First-principles data

In₄P₃As (P3m1), substitutional Si on the As site (Si_As) (site 1 of 2), 1/6 substitution by r2SCAN => theoretical largest energy gap near the Fermi level 0.483 eV, theoretical HOMO-LUMO energy gap ΔE_HL 0.000 eV
α-PbO, substitutional Cr on the Pb site (Cr_Pb), 1/16 substitution by DD-r2SCANH => theoretical largest energy gap near the Fermi level 2.237 eV, theoretical HOMO-LUMO energy gap ΔE_HL 2.237 eV, total spin moment m_s of the cell 4 μB; vs expt.: undoped PbO (α, P4/nmm): band gap 1.96 eV (direct)
MgGa₂SnN₄ (I4̄2m) by TM => theoretical largest energy gap near the Fermi level 1.259 eV, theoretical HOMO-LUMO energy gap ΔE_HL 1.259 eV
CsCoC4O4 (I-4) by rMS-RPBEl => theoretical largest energy gap near the Fermi level 4.122 eV, theoretical HOMO-LUMO energy gap ΔE_HL 4.122 eV